Computed values

When a sheet of MnS2 (R-3m) (2 layers) is calculated with r2SCAN+rVV10, the ionization potential (IP) is 5.99 eV. When Nb3W2Mo4 (P-3m1) is calculated with N12, the mean density of states in a window of roughly ±0.4 eV centred on E_F is 0.540 states/eV per atom. We ran r2SCAN+SOC on Ag4Zn2Al (Cmmm) (remark: doubtful) and found that its mean density of states in a window of roughly ±0.4 eV centred on E_F is 0.259 states/eV per atom. When a (100)-oriented surface of VFePtPd (I-4m2) (film 7.5 angstroms in thickness) is calculated with r2SCAN+rVV10 (remark: doubtful), the work function is 4.38 eV.